r2SCAN gives a Ga atom (bonded to 4 O and 1 H; to 4 O without the defect; 1.97 Å from the defect) at interstitial H (charge -1; as H on metal; nearest metals Zn at 1.6 Å, Ga at 2.0 Å, Zn at 2.2 Å, Zn at 2.8 Å and Ga at 2.9 Å) in non-crystalline InGaZnO4 formed by cooling at 3 kelvin per picosecond (remark: such values missed their lab check; a learned potential made the glass; usually not the lowest form at this charge) a gallium-71 quadrupolar coupling C_Q of -14.8 MHz and an EFG tensor asymmetry of 0.56.